Calculated properties

At the RPBE//rev-vdW-DF2 level, the reaction N2O* → NO* + N* on Rh(111) precovered with 1.9 (EtCp) per nm² (1.57 nm² cell) shows an E_a,rev (from separately adsorbed products) of 1.84 eV and an E_a,app (from the gas-phase reactant) of 0.44 eV. At the RPBE//rev-vdW-DF2 level, the reaction Co(Me-amd)2* → Co(CH3NC(CH3)NCH2)(Me-amd)* + H* on Co/Si-terminated CoSi(100) precovered with 10.2 H per nm² (1.56 nm² cell, Me-amd: N,N'-dimethylacetamidinate) (remark: the barrier may be far too high, as the path may not begin at the reactant's lowest pose; any barrier to entering the layer is left out) shows an E_a,app (from the gas-phase reactant) of 1.67 eV. According to HSE06 on r2SCAN geometries, an O atom (bonded to 3 Ga; 3.11 Å from the defect) at an O vacancy with two H 2.7 and 4.2 Å away (charge +2; as one H on metal and a hydroxyl; the missing O was bonded to 3 Ga; the metals nearest to the vacant site are Ga at 2.0 Å, Ga at 2.1 Å, Ga at 2.4 Å, Ga at 2.8 Å and Ga at 3.4 Å) in amorphous Ga-Zn oxide (Ga:Zn = 5:1) (remark: such values missed their lab check; a learned potential made the glass) has a nuclear quadrupole coupling constant C_Q of ¹⁷O of 6.83 MHz. At the r2SCAN ΔSCF level, a Ti atom (bonded to 1 O at 1.97 Å and 5 N at 2.10 to 2.15 Å; 2.0 Å from the defect's centre; in the electrode's outer plane) at an O vacancy (2.0 Å into the amorphous ZrO2 from the electrode's outer plane) in a stack of TiN(001)/a-ZrO2/TiN(001) MIM structure with 5.2 added oxygen atoms per nm² (remark: atoms' shifts narrowly missed their lab check; one small model of the interface; includes a wider rearrangement of the stack; atoms move off their sites; the defect has rebonded away from its first site) shows a defect-induced shift in the Ti 2p binding energy of the same atom of -0.14 eV. According to r2SCAN with HSE06 band edges, Pb on Ga's site in luzonite Ga3AlAs4 (space group P-43m) (an ordered alloy) (remark: this method missed its lab check) has a q_max (stable charge states) of 1 e. According to r2SCAN on HSE06 geometries, Ti on Ge's site in α-quartz GeO2 (space group P3121) (charge +1, spin 1/2, about C1 symmetry, nucleus: Ti with 4 O at 1.76 to 1.99 Å, part of the defect, 1.99 Å from the atom with the most spin) (remark: transition-metal guests' couplings missed their lab check; a lower, rearranged state exists; the orbital term is left out, and may be large; in a test radical the isotropic part was over 25% off the all-electron value) has an axial component of the ⁴⁷Ti hyperfine tensor, (A∥ − a_iso)/2 of -0.29 MHz. According to PBEsol, rock salt-type Al0.67Sc0.33N:Zn,Si (4.17% Zn, 4.17% Si, relative to all cations) (stress-free, one quasi-random Al28Sc16Si2Zn2N48 cell) (remark: not checked against measurements) has a lattice parameter a of 4.215 Å. According to r2SCAN, wurtzite GaN with 12.5% Mg and 12.5% Sn on the cation sublattice (stress-free, one quasi-random Ga36Mg6Sn6N48 cell) (remark: not checked against measurements) has a lattice parameter a of 3.248 Å and a c of 5.256 Å. At the PBEsol on rescaled r2SCAN geometries level, a free-standing 0.62 nm thick (010) film of TiSi2 (space group Fddd) (with a the shortest axis and c the longest, 9 atomic layers, both faces Si-terminated and cut 0.72 Å above the next Ti layer, with 4.9 F atoms/nm² adsorbed in an ordered layer on the top face, 300 K, current along [100]) (remark: not checked against measurements) shows a ballistic conductance per unit width at E − E_F = -0.2 eV of 2.92 G₀/nm, a ballistic conductance per unit width at E − E_F = -0.1 eV of 2.43 G₀/nm, a ballistic conductance per unit width at E − E_F = +0.1 eV of 2.89 G₀/nm and a ballistic conductance per unit width at E − E_F = +0.2 eV of 3.66 G₀/nm. At the HSE06 (partly with r2SCAN force constants) + T-matrix and Boltzmann transport level, a W_In center in w-indium mononitride (charge +3, no free-carrier scattering, 1e20 defects/cm³, averaged over directions) (remark: the same calculation in r2SCAN missed its lab check on dopants that give free carriers; the defect's scattering is probably a little low; from a small supercell, whose images affect the defect strongly) shows a κ_ph at T = 200 K of 77.1 W/(m·K), a κ_ph at T = 400 K of 42.6 W/(m·K) and a κ_ph at T = 600 K of 30.4 W/(m·K). According to r2SCAN, a Ge dangling bond (backed by three O) with P in place of the Ge near the interface of GeO2 on Ge(001) (3.6 Å into the amorphous GeO2 from interface 2) (remark: one site in one model; one charge is only metastable; the same calculation in HSE06 missed its lab check) has an E(+1/0) − E_V, with E_V of Ge of -0.91 eV. At the LDA on r2SCAN+rVV10 geometries level, the Mo/o-HfO2/Mo stack in short circuit ((001)-oriented Pca2_1 film, (110)-oriented metal) (8 cation planes thick, bcc Mo strained to fit the film, abrupt single-domain model, polarization counted from cubic fluorite, with 1/2 O removed for each outermost cation at its top interface, polarized toward the top interface) (remark: not checked against measurements; includes any change in the interface's reconstruction) shows a reduction energy of the stoichiometric interface (relative to O2 at 0 K, uncorrected) of 5.06 eV per O removed. At the r2SCAN level, interfacial W in the Ir(111)/Ta-TaN(0001) coincidence interface (Ta-terminated TaN, WC structure type) (one solute atom per 1.02 nm², matched at 16:13 surface cells, rotated by 13.9°, TaN strained by 2.7% and 2.7%) (remark: not checked against measurements; an idealized interface, with no sites tried inside the TaN; the host has moments that may be an artifact; the conductor would break within itself first) shows a free-surface segregation energy, solute on the TaN fracture surface, referenced to a substitutional site in bulk iridium (negative if bound) of 2.72 eV. According to r2SCAN, the C vacancy near the interface of a SiO2 layer on 4H-SiC(1-100) (1.2 Å into the 4H-SiC from interface 2, at a site bonded to 4 Si, Fermi level at the VBM of 4H-SiC, against graphite) (remark: one site in one model; not converged with the cell's size; not checked against measurements) has a formation energy, charge state +2 of 2.37 eV. According to CCSD(T) with measured sublimation enthalpies and rev-vdW-DF2's formation energy of the solid, the reaction WOF4(g) + 5/3 Si3H8(g) → WSi2(s) + 2 SiF2(g) + SiO(g) + 20/3 H2(g) has a reaction enthalpy at 298 K of -1.40 eV. At the HSE06 on r2SCAN geometries level, an O atom (bonded to 3 Ga; to 2 Ga and 1 Zn without the defect; 3.98 Å from the defect) at an O vacancy (charge 0; the missing O was bonded to 2 Ga and 1 Zn; nearest metals Ga at 1.4 Å, Ga at 1.6 Å, Zn at 2.4 Å, Ga at 3.1 Å and Ga at 3.3 Å) in amorphous Ga-Zn oxide (Ga:Zn = 2:1) (remark: such values missed their lab check; a learned potential made the glass) shows a nuclear quadrupole coupling constant C_Q of ¹⁷O of 4.29 MHz.